DFT results

Nb substituting for Hf in Hf2Ge [I4/mcm] (1 in 16) was studied in HSE12s, where its density of states N(E) averaged over approximately E_F ± 0.4 eV equals 0.306 states/eV per atom.
Mn2Pd6Sn [P-1] was studied in GGA-PBEsol, where its density of states N(E) averaged over approximately E_F ± 0.4 eV equals 0.558 states/eV per atom and its max. atomic spin moment m_s equals 3.797 μ_B.
ScNbCo4 [F-43m] was studied in LDA, where its density of states N(E) averaged over approximately E_F ± 0.4 eV equals 1.298 states/eV per atom.
Within r²SCAN, a neutral As-on-Cu antisite defect (site 1 of 3) in Ca2Cu4GeAs3 [P-4m2] (simulation box of 30 atoms) is found to have a density of states N(E) averaged over approximately E_F ± 0.4 eV of 0.218 states/eV per atom.
A neutral vacancy on the Sc sublattice in MgSc2RuC [P4/mmm] (simulation box of 30 atoms) was studied in GAM, where its density of states N(E) averaged over approximately E_F ± 0.4 eV equals 0.506 states/eV per atom.
Within SOGGA11, Cu substituting for Pt (next to 8 Co, 2 Nb and 2 Ti) in Ti2NbCo6Pt3 [Pm] (1 in 6) is found to have a density of states N(E) averaged over approximately E_F ± 0.4 eV of 0.972 states/eV per atom, a spin polarization around the Fermi energy of -23.05 %, a total magnetization of the cell of 5.183 μ_B and a max. atomic spin moment m_s of 0.712 μ_B.
Within HSE, HfTi2MoN4 [P-3m1] is found to have a density of states N(E) averaged over approximately E_F ± 0.4 eV of 0.317 states/eV per atom.
Within OFR2, Sn on the Sb site in Hf4SbAs2P [P-6m2] (1 out of 4) is found to have a density of states N(E) averaged over approximately E_F ± 0.4 eV of 0.324 states/eV per atom.
Sc substituting for W in W2C [P-31m] (1 in 18) was studied in r2SCAN+SOC, where its density of states N(E) averaged over approximately E_F ± 0.4 eV equals 0.471 states/eV per atom.
Within r²SCAN, the neutral C interstitial in Ti3IrCo2 [P4/mmm] (simulation box of 24 atoms) is found to have a density of states N(E) averaged over approximately E_F ± 0.4 eV of 0.653 states/eV per atom, a spin polarization around the Fermi energy of 26.04 % and a max. atomic spin moment m_s of 1.393 μ_B.
Hf6C3N2O [P-1] was studied in BEEF-vdW, where its density of states N(E) averaged over approximately E_F ± 0.4 eV equals 0.231 states/eV per atom.
Nb2PtGa3 [P63/mmc] was studied in AM05, where its density of states N(E) averaged over approximately E_F ± 0.4 eV equals 0.380 states/eV per atom.
Sr14CaMg [P4/mmm] was studied in OFR2, where its density of states N(E) averaged over approximately E_F ± 0.4 eV equals 1.288 states/eV per atom.
Within WC, B20 NiSi [P2_13] is found to have a density of states N(E) averaged over approximately E_F ± 0.4 eV of 0.356 states/eV per atom.
Within LDA, MgCo [Fd-3m] is found to have a density of states N(E) averaged over approximately E_F ± 0.4 eV of 1.106 states/eV per atom, a spin polarization around the Fermi energy of -37.44 % and a max. atomic spin moment m_s of 1.335 μ_B.
A neutral Tl-on-Lu antisite defect (8-fold site) in Lu5Tl3 [P6_3/mcm] (simulation box of 32 atoms) was studied in GGA-PBEsol, where its density of states N(E) averaged over approximately E_F ± 0.4 eV equals 0.942 states/eV per atom.
A neutral vacancy on the Co sublattice (next to 2 Fe and 6 Mn) in Mn5FeCo6 [Cmmm] (simulation box of 36 atoms) was studied in GGA-PBEsol, where its density of states N(E) averaged over approximately E_F ± 0.4 eV equals 0.912 states/eV per atom, its spin polarization around the Fermi energy equals 61.32 %, its total magnetization of the cell equals 71.8 μ_B and its max. atomic spin moment m_s equals 2.878 μ_B.
Within HSEsol, a neutral vacancy on the Sn sublattice in Y2InSn2 [P4/mbm] (simulation box of 30 atoms) is found to have a density of states N(E) averaged over approximately E_F ± 0.4 eV of 0.415 states/eV per atom.
Within AM05, W3Mo5N4 [Pmm2] is found to have a density of states N(E) averaged over approximately E_F ± 0.4 eV of 0.653 states/eV per atom.
Ni on the Cu site (site 4 of 5) in CoCu7 [P2/m] (1 out of 28) was studied in GGA-PBEsol, where its density of states N(E) averaged over approximately E_F ± 0.4 eV equals 0.590 states/eV per atom, its spin polarization around the Fermi energy equals -40.08 %, its total magnetization of the cell equals 5.414 μ_B and its max. atomic spin moment m_s equals 1.366 μ_B.
Within BEEF-vdW, a neutral vacancy on the Si sublattice (14-fold site) in HfMoSi4 [P4/mmm] (simulation box of 24 atoms) is found to have a density of states N(E) averaged over approximately E_F ± 0.4 eV of 0.444 states/eV per atom.
The neutral O interstitial in Ba6PN2 [P-1] (simulation box of 36 atoms) was studied in GGA-PBEsol (remark: doubtful: it relaxed to a cell whose proportions differ from the given one's by over 8%), where its density of states N(E) averaged over approximately E_F ± 0.4 eV equals 0.541 states/eV per atom.
Within GGA-PBEsol, Ni on the Pd site (12-fold site) in Pd5HgAs [P4/mmm] (1 out of 20) (remark: doubtful: the average over energy may be far from the value at the Fermi level itself, and can even change the other way) is found to have a density of states N(E) averaged over approximately E_F ± 0.4 eV of 0.559 states/eV per atom.
Within HISS, Sr2CuO2Cl2 [I4/mmm] is found to have a density of states N(E) averaged over approximately E_F ± 0.4 eV of 0.092 states/eV per atom.